First-principles data

With r2SCAN+U, we obtain for UCaKBr6 in No. 163 a total magnetic moment per atom of 0.33 μB per atom.

Calculations on GdFrO2 in No. 194 with r2SCAN meta-GGA yield a total magnetic moment per atom of 0.00 μB per atom.

With r2SCAN meta-GGA, we obtain for NbAm2KO6 in No. 12 a total magnetic moment per atom of 0.00 μB per atom.

Calculations on Ga2CrMo3C2 in No. 156 with r2SCAN meta-GGA yield a total magnetic moment per atom of 0.30 μB per atom.

With r2SCAN meta-GGA, we obtain for MoPa2PbO8 in No. 65 a total magnetic moment per atom of 0.00 μB per atom.

With r2SCAN meta-GGA, we obtain for CaAgGe2O6 in C2/c a total magnetic moment per atom of 0.00 μB per atom.

Calculations on NiMn3 in No. 59 with r2SCAN meta-GGA yield a total magnetic moment per atom of 0.00 μB per atom.

Calculations on FeNiP in P-62m with r2SCAN meta-GGA yield a total magnetic moment per atom of 0.00 μB per atom.

Calculations on Au3V2Sb4 in No. 194 with r2SCAN meta-GGA yield a total magnetic moment per atom of 0.00 μB per atom.

Calculations on Rb2Na(CO3)2 in R-3m with r2SCAN meta-GGA yield a total magnetic moment per atom of 0.09 μB per atom.

Calculations on Ni6CoCr in No. 38 with r2SCAN meta-GGA yield a total magnetic moment per atom of 0.25 μB per atom.

With r2SCAN+rVV10, we obtain for TiZr4Te8 in No. 12 a total magnetic moment per atom of 0.00 μB per atom.

With r2SCAN+rVV10, we obtain for C17H13ClCuN4O4 in No. 2 a total magnetic moment per atom of 0.03 μB per atom.

With r2SCAN meta-GGA, we obtain for Fe5Mo2SiB2 in No. 127 a total magnetic moment per atom of 0.00 μB per atom.

Calculations on AgMg3La in No. 62 with r2SCAN meta-GGA yield a total magnetic moment per atom of 0.00 μB per atom.

Calculations on Ti4Zn3Sn in Pmma with r2SCAN meta-GGA yield a total magnetic moment per atom of 0.00 μB per atom.

Calculations on Tl2NiSnO6 in C2 with r2SCAN+U yield a total magnetic moment per atom of 0.00 μB per atom.

Calculations on Zn3LiK2F12 in No. 166 with r2SCAN meta-GGA yield a total magnetic moment per atom of 0.17 μB per atom.

Calculations on Co4Y2Si3P in No. 99 with r2SCAN meta-GGA yield a total magnetic moment per atom of 0.13 μB per atom.

Calculations on SnV2Ta in No. 40 with r2SCAN meta-GGA yield a total magnetic moment per atom of 0.23 μB per atom.

With r2SCAN meta-GGA, we obtain for AuRhNiSc in No. 47 a total magnetic moment per atom of 0.14 μB per atom.

With r2SCAN meta-GGA, we obtain for Ba3IrO6 in P4/mnc a total magnetic moment per atom of 0.00 μB per atom.

Calculations on CrMgRbCl6 in No. 149 with r2SCAN+U+rVV10 yield a total magnetic moment per atom of 0.33 μB per atom.

With r2SCAN meta-GGA, we obtain for W2AmCuO8 in No. 2 a total magnetic moment per atom of 0.00 μB per atom.

Calculations on Mn3Rb2Se4 in No. 72 with r2SCAN+rVV10 yield a total magnetic moment per atom of 0.00 μB per atom.

With r2SCAN+rVV10, we obtain for YbLiCs2I6 in No. 225 a total magnetic moment per atom of 0.09 μB per atom.

With r2SCAN+U+rVV10, we obtain for Cr3(PO4)4 in Cccm a total magnetic moment per atom of 0.26 μB per atom.

Calculations on RuNiTe4 in No. 14 with r2SCAN meta-GGA yield a total magnetic moment per atom of 0.00 μB per atom.

With r2SCAN meta-GGA, we obtain for BaAuSe2O6 in No. 15 a total magnetic moment per atom of 0.00 μB per atom.

Calculations on NiPd9In2 in P4/mmm with r2SCAN meta-GGA yield a total magnetic moment per atom of 0.00 μB per atom.

Calculations on Rb4ScPu3Se8 in R-3m with r2SCAN+rVV10 yield a total magnetic moment per atom of 0.94 μB per atom.

Calculations on Fe6OF11 in No. 38 with r2SCAN+U yield a total magnetic moment per atom of 0.06 μB per atom.